crystal; symmetry; case; theory; workfunction [eV]
Ti₆Ru₇Al; R3̄; (101̄1) facet; r²SCAN; 4.0
Nb₅GaGe₃; P6₃/mcm; (112̄0) facet; r²SCAN; 4.3
Rh₅Si₄; P2₁/m; (010) facet; r²SCAN; 4.8
zirconium monoarsenide; Cmcm; (111) facet; r²SCAN; 3.9
AgAl₃; P6₃/mmc; (112̄0) facet; r2SCAN+rVV10; 4.3
La₃CAs; Pnma; (203) facet; r²SCAN; 2.8
Ta₄RePt₂; I4/mmm; (001) facet; PBEsol; 5.2
Zr₃Ni; Pnma; (210) facet, spin-restricted; r²SCAN; 3.7
La3Mg3Ni2Zn; P-62m; (10-11) surface, no spin; PBEsol; 3.2
Mo2P; P21/m; (011) surface; r²SCAN; 4.0
ReMnB₄; Pmma; (011) facet; r²SCAN; 4.7
orthorhombic Fe3B; Pnma; (210) surface; r²SCAN; 3.7